HSE predicts that Ag₉Zn₂Al (P4/mmm) has a density of states within about 0.4 eV of the Fermi energy of 0.246 states/eV per atom. r2SCAN+D3(BJ) predicts that Hf₃Ir₂Au₃ (P6̄2m) (remark: doubtful) has a density of states within about 0.4 eV of the Fermi energy of 0.446 states/eV per atom. HSE predicts that the neutral Sn_Sb defect in Pd₂Sn₄Sb (R3̄m) (28-atom cell) has a density of states within about 0.4 eV of the Fermi energy of 0.391 states/eV per atom. HSE03 gives the Cd_Sn defect in WNi₉Sn₂ (P4/mmm) (1 in 8) a density of states within about 0.4 eV of the Fermi energy of 0.556 states/eV per atom.